Simulation summary

According to PBEsol+SOC, ScTi2Cr3 [No. 123] (remark: not the ground state) has a calculated VBM–CBM gap of 0.00 eV.
According to SCAN0, Mg2STe [No. 26] has a calculated VBM–CBM gap of 4.01 eV.
At the HSE06 level, Zn4SSe3 [No. 38] (-1.5% [010] uniaxial strain, lateral dimensions fixed) shows a calculated VBM–CBM gap of 2.57 eV.
At the HSE06 level, Ni2GeO4 [Fd-3m] (-1.5% uniaxial strain along [110]) shows a calculated VBM–CBM gap of 3.89 eV.
According to PBEsol, Sr2Zn3Cd5 [No. 115] has a calculated VBM–CBM gap of 0.00 eV.
At the mTASK level, Ca2GaNbO6 [No. 87] (in the unit cell of Sr2GaNbO6) shows a calculated VBM–CBM gap of 4.71 eV.
At the rVV10 level, C10H2CuF12O4 [No. 2] (pressure: 1 GPa) shows a calculated VBM–CBM gap of 1.07 eV.
As measured, unstrained PuRh3 (AuCu3 type, Pm-3m) has a band gap of 0 eV (metallic, no gap). At the HSE06 level, PuRh3 [No. 221] (+2% biaxial strain parallel to (110)) shows a calculated VBM–CBM gap of 0.00 eV.